{"compound": "V2Cr3", "space_group": "I4/mmm", "system": "-1% biaxial strain in the (001) plane", "method": "LAK", "density of states within about 0.2 eV of the Fermi energy [states/eV per atom]": 0.650}